DFT results

monoclinic CoPtO4 (space group P21/c) | r²SCAN+U | bulk modulus B0 196 GPa
monoclinic Ti10C9 (space group C2/c) | r²SCAN | bulk modulus B0 235 GPa
monoclinic MnVP2O7 (space group C2) | r²SCAN+U | bulk modulus B0 131 GPa
orthorhombic K2S3 (space group Cmc21) | r²SCAN+rVV10 | bulk modulus B0 22 GPa
orthorhombic SrNi5P2 (space group Immm) | r²SCAN | bulk modulus B0 123 GPa
trigonal Zr2PdAu3Al2 (space group P3m1) | r²SCAN | bulk modulus B0 151 GPa
orthorhombic MgPd2As (space group Pnma) | r²SCAN | bulk modulus B0 115 GPa
BaRh2B2 (space group Fddd) | r²SCAN | bulk modulus B0 137 GPa
tetragonal CaPd2CuAs (space group P4/nmm) | r²SCAN | bulk modulus B0 101 GPa
trigonal GaSiO3 (space group P-31m) | r²SCAN | bulk modulus B0 159 GPa
triclinic Mn6Ga29 (space group P-1) | r²SCAN | bulk modulus B0 77 GPa
orthorhombic MoFe2P12 (space group Pbcn) | r²SCAN | bulk modulus B0 155 GPa
rhombohedral Ba2Mg(BO3)2 (space group R-3m) | r²SCAN | bulk modulus B0 98 GPa
CsGdCdTe3 (space group Cmcm) | r²SCAN+rVV10 | bulk modulus B0 22 GPa
monoclinic Sr3Mg2As4 (space group C2/m) | r²SCAN+rVV10 | bulk modulus B0 49 GPa
rhombohedral Mg3As2 (space group R-3c) | r²SCAN | bulk modulus B0 52 GPa